DFT results

[DFT-PBE] sphalerite-type cadmium selenide, uniaxially strained by +1% along [110]: energy difference ΔE with respect to the unstrained lattice = 0.386 meV per atom, uniaxial stress (tension positive) = 0.414 GPa